Simulation summary

formula; case; theory; remark; ⁶⁹Ga isotropic hyperfine coupling [MHz]; dipolar hyperfine coupling T(⁶⁹Ga) (A∥ = A_iso + 2T) [MHz]
wurtzite gallium(III) nitride; complex formed by a H interstitial and a Ga vacancy, charge +1, spin 3/2, about Cs symmetry, nucleus: Ga with 4 N at 1.93 to 1.95 Å, 1.94 Å from the atom with the most spin; DFT-HSE06; "a state with opposed spins is lower; the ground state is unsure; the isotropic part lacks core polarization"; -33.0; -0.22